Computed values

When Al2Ir2PtRh (space group P4mm, No. 99) is calculated with PET-OMat-S (machine-learned potential), the volume is 14.2 Å³ per atom.
When CdHgSe4Sn2 (space group C2/m, No. 12) is calculated with PBEsol, the volume is 24.3 Å³ per atom.
When ErAlO3 (space group R-3c) is calculated with PBEsol, the volume is 10.0 Å³ per atom.
When Cl5FKNa2Pd (space group Cm, No. 8) is calculated with PBEsol, the volume is 23.3 Å³ per atom.